formula & symmetry & case & method & remark & result \\
\hline
GaN(0001) with 0.75 ML F (relative to top-layer Ga) & - & etch step *GaF + *N + HF(g) + H2O(g) → *GaF-F + *N-H + H2O(g), where F is shared with Ga (HF splitting its H-F bond over GaF and N, with H2O as the proton's relay), N site with initial N–Ga bond lengths of 1.95, 1.97, 1.98 and 1.99 Å, cell area 1.05 nm² & HSE06-D3(BJ)//r2SCAN+rVV10 & not checked against measurements; a barrierless path may exist; a higher saddle may lie on the way; a lower path may exist; other bonds change too; the barrier may be largely the molecule's release from another site; the polar slab has an unscreened field; the product isn't quite the equation's; the saddle covers only a later part of the step; the saddle covers only part of the step & backward barrier from the adsorbed product state 1.31 eV \\
hafnium zirconate & Pc, no. 7 & scandium-for-hafnium substitution complexed with a silicon-for-hafnium substitution (Sc_Hf–Si_Hf), polar o-phase, (001) planes stacked Hf/Zr/Hf/Zr, q = 0, spin state S = 1/2, local symmetry ~C1 & DD-PBE0 on HSE06 geometries & a lower, rearranged state exists & net spin magnetization summed over all Hf sites 0.00 electrons; net spin magnetization summed over all O sites 1.02 electrons; net spin magnetization summed over all Sc sites 0.00 electrons; net spin magnetization summed over all Si sites -0.01 electrons; net spin magnetization summed over all Zr sites -0.01 electrons \\